DFT results

Cr1 Rb1 Se4 Sn1 (P1, #1), P1-ordered, unlike-pair fraction 56% / MACE-MPA-0 (machine-learned potential) / energy of formation -0.68 eV per atom
Cs1 H4 Rb1 Sr1 (Cmcm, #63) / PET-OMat-S (machine-learned potential) / energy of formation -0.31 eV per atom
Ba2Tl2O5 (Ima2) / DFT-LDA (remark: doubtful: it includes the strain energy of another functional's geometry) / energy of formation -1.86 eV per atom
Ba2 Nb1 O6 Tl1 (R$\bar{3}$, #148) / DFT (PBEsol) / energy of formation -2.45 eV per atom
C$_{10}$H$_{10}$I$_{4}$N$_{2}$Zn (P2$_{1}$/c, #14) / HSE06+D3(BJ) (remark: doubtful: the cell isn't fully relaxed) / energy of formation -0.23 eV per atom
Fe1 Ir1 Ni1 Ta1 (Pmmm, #47) / vdW-DF-C09 (remark: doubtful: it includes the strain energy of another functional's geometry) / energy of formation -0.41 eV per atom
C1 Hf4 O1 (Pmmm, #47) / DFT (r2SCAN) / energy of formation -1.30 eV per atom
Zn2In2GaGe (P-1), P-1 order with 33% unlike pairs / SOGGA (remark: doubtful: it includes the strain energy of another functional's geometry) / energy of formation 0.06 eV per atom
PdHg6 (R-3m) / PET-OMat-S (machine-learned potential) / energy of formation 0.04 eV per atom
C$_{6}$H$_{8}$Cl$_{2}$N$_{2}$Ni (P2/c, #13) / SOGGA (remark: doubtful: it includes the strain energy of another functional's geometry) / energy of formation -0.24 eV per atom
Ga3PAs2 (P-3m1) / DFT (PBEsol) / energy of formation -0.06 eV per atom
Cd1 Mg4 S6 Sn1 (P2/m, #10) / DFT (PBEsol) / energy of formation -1.13 eV per atom
K2AgF3 (P-3m1) / RPA@r2SCAN / energy of formation -2.28 eV per atom
Cu3 Hg1 Zn1 (C2/c, #15) / DFT (r2SCAN) / energy of formation 0.07 eV per atom
Al1 As2 In4 N3 (Cm, #8) / DFT (PBEsol) / energy of formation -0.12 eV per atom
I2 Pb3 Se1 Te1 (Cm, #8) / DFT (r2SCAN) / energy of formation -0.72 eV per atom
Al2 B1 In2 P5 (Cm, #8) / DFT-LDA (remark: doubtful: it includes the strain energy of another functional's geometry) / energy of formation -0.27 eV per atom
HfSnMnN (Cmcm) / MS-B86bl (remark: doubtful: it includes the strain energy of another functional's geometry) / energy of formation 0.06 eV per atom
In4 Ir1 Sc5 (P4/mmm, #123) / DFT (r2SCAN) / energy of formation -0.67 eV per atom
Ba4 O12 Ru1 Sn2 Zr1 (R$\bar{3}$m, #166) / DFT (r2SCAN) / energy of formation -2.65 eV per atom
Cu$_{3}$VSe$_{4}$ (copper vanadium selenide) (P$\bar{4}$3m, #215), initialized in the P$\bar{4}$3m phase / DFT (PBEsol) / energy of formation -0.46 eV per atom
Cl1 Ru1 Te1 (P1, #1) / optB88-vdW (remark: doubtful: it includes the strain energy of another functional's geometry) / energy of formation -0.29 eV per atom
Cr1 Te4 V2 (Cm, #8) / DFT (r2SCAN) (remark: doubtful: it includes the strain energy of another functional's geometry) / energy of formation -0.40 eV per atom
SnGeSSe (P21/m) / rev-vdW-DF2 / energy of formation -0.45 eV per atom